We ran HSE06 on a (001) slab of La5Gd3O12 (lanthanum gadolinium oxide) (space group P1) (LaO2 termination above La2O, from the bulk band edges) and found that its E_vac − E_CBM is 0.0 eV.
We ran HSE06 on a (112)-oriented tetragonal scheelite BiVO4 surface (O termination above O, from the bulk band edges) and found that its E_vac − E_CBM is 4.3 eV.
When a (10-11)-oriented intermetallic Rb5InPb8 surface (space group R-3m) (a half layer of Rb termination above Rb and Pb, from the bulk band edges) is calculated with HSE06, the E_vac − E_CBM is 2.1 eV.
When a (11-20)-oriented Ba1 Mg1 O8 Si2 Sr2 surface (space group P-3m1) (2 O termination above BaSr2MgSi2O4, from the bulk band edges) is calculated with r2SCAN, the E_vac − E_CBM is 0.7 eV.
We ran r2SCAN+rVV10 on a (10-14) slab of PbSnTe2 (lead tin telluride) (space group R-3m) (PbSnTe2 termination above PbSnTe2, from the bulk band edges) and found that its E_vac − E_CBM is 3.9 eV.
We ran HSE06 on a (001) slab of ScWN3 (scandium tungsten nitride) (space group P21/m) (N termination above W, from the bulk band edges) and found that its E_vac − E_CBM is 4.1 eV.
When a (010)-oriented C7H9Cl4Hg2NO surface (space group P-1) (H (out of CNH2) termination above H, C (out of 3 C), a half layer of C, H, H, CH, a half layer of C, 2 C (out of 3 C), H, CNH (out of CNH2) and O, from the bulk band edges) is calculated with HSE06, the E_vac − E_CBM is 1.7 eV.
When the (100) surface of Ca4Ti3O10 (space group Pbca) (ending in 3 O over 2 O, from the bulk band edges) is calculated with HSE06, the E_vac − E_CBM is 3.1 eV.
When a (110) slab of Gd2Ti2O7 (gadolinium titanium oxide) (space group Cmc21) (O termination above Ti, from the bulk band edges) is calculated with HSE06, the E_vac − E_CBM is 2.5 eV.
When the (001) surface of Gd2Si2O7 (space group P-1) (ending in O over O and O, from the bulk band edges) is calculated with HSE06, the E_vac − E_CBM is 1.5 eV.
When a (010)-oriented As3 In5 S3 surface (space group Pmm2) (InAs termination above InS, from the bulk band edges) is calculated with r2SCAN+rVV10, the E_vac − E_CBM is 4.7 eV.
When a (001)-oriented orthorhombic LaBO3 surface (O termination above La, from the bulk band edges) is calculated with HSE06, the E_vac − E_CBM is -0.6 eV.
When a (20-1) slab of Al4TiO8 (aluminum titanium oxide) (space group C2/m) (O termination above Al, from the bulk band edges) is calculated with HSE06, the E_vac − E_CBM is 5.9 eV.
We ran HSE06 on a (100)-oriented Cr1 Sb1 Se3 surface (space group Pnma) (Sb termination above Se, Se, Cr and 2 Se, from the bulk band edges) and found that its E_vac − E_CBM is 2.9 eV.
We ran HSE06 on a (010)-oriented As1 Mg1 P1 Si1 surface (space group Cc) (P termination above Si, from the bulk band edges) and found that its E_vac − E_CBM is 3.9 eV.
When a (100)-oriented Ag1 Ga1 Ge1 O4 surface (space group I-4) (O termination above O and AgGaGe, from the bulk band edges) is calculated with HSE06, the E_vac − E_CBM is 5.7 eV.
Measurements on WO3 (P21/c) find an electron affinity of 6.4 eV. When the (001) surface of WO3 (space group P-421m) (ending in half a plane of O over W, from the bulk band edges) is calculated with r2SCAN, the E_vac − E_CBM is 6.3 eV.
When a (100)-oriented C16H12CdCl2N4O2 surface (space group C2/c) (Cl termination above Cd, from the bulk band edges) is calculated with HSE06, the E_vac − E_CBM is 4.1 eV.
When the (010) surface of HgCdTe2 (space group Cm) (ending in HgCdTe2 over HgCdTe2, from the bulk band edges) is calculated with r2SCAN+rVV10, the E_vac − E_CBM is 4.9 eV.
When the (1-10) surface of C22H18CuN10O14S4 (space group P-1) (ending in O over half a plane of O2N2H2, H, C2O and N, from the bulk band edges) is calculated with r2SCAN+rVV10, the E_vac − E_CBM is 4.7 eV.
When the (100) surface of TmPO4 (space group I41/amd) (ending in O over TmPO2, from the bulk band edges) is calculated with HSE06 (remark: 4f levels left out), the E_vac − E_CBM is 0.8 eV.
We ran r2SCAN+rVV10 on a (010) slab of Cs2Mn3Te4 (cesium manganese telluride) (space group Ibam) (Mn termination above CsTe2, from the bulk band edges) and found that its E_vac − E_CBM is 3.2 eV.
We ran r2SCAN on a (11-1)-oriented O8 P2 Pb3 surface (space group C2/c) (O termination above PbO3, from the bulk band edges) and found that its E_vac − E_CBM is 3.1 eV.
When a (210)-oriented B1 F4 Rb1 surface (space group Pnma) (F termination above F and RbBF2, from the bulk band edges) is calculated with HSE06, the E_vac − E_CBM is 0.4 eV.
We ran HSE06 on a (10-11)-oriented apatite-type Sr5(PO4)3F surface (a half layer of O termination above Sr, a half layer of O and O, from the bulk band edges) and found that its E_vac − E_CBM is -0.4 eV.
When a (001)-oriented ordered MgTe0.75Se0.25 surface (space group P-4m2) (a half layer of Mg termination above Te, Mg, Te, Mg and Se, from the bulk band edges) is calculated with HSE06, the E_vac − E_CBM is 3.0 eV.
When a (11-20)-oriented O12 S3 Ti1 Zn1 surface (space group R3c) (3 O termination above O, S and S2O3, from the bulk band edges) is calculated with r2SCAN, the E_vac − E_CBM is 7.0 eV.
We ran HSE06 on the (0001) surface of hexagonal GeSb4Te7 (space group P-3m1) (ending in Te over Sb, Te and Ge, from the bulk band edges) and found that its E_vac − E_CBM is 4.1 eV.
When the (001) surface of Zn2GeSiAs4 (space group I-4) (ending in half a plane of ZnGe over 2 As, from the bulk band edges) is calculated with r2SCAN, the E_vac − E_CBM is 3.5 eV.
When a (10-14)-oriented B12 Be1 C2 surface (space group R-3m) (a half layer of Be termination above 3 B, from the bulk band edges) is calculated with r2SCAN, the E_vac − E_CBM is 5.0 eV.
When a (011)-oriented UH12C8O6 surface (space group P-1) (H termination above C and 2 H, from the bulk band edges) is calculated with HSE06, the E_vac − E_CBM is 3.8 eV.
When a (20-1)-oriented Al2 Ca4 O11 Si2 surface (space group C2) (a half layer of Ca termination above O, from the bulk band edges) is calculated with r2SCAN, the E_vac − E_CBM is 0.0 eV.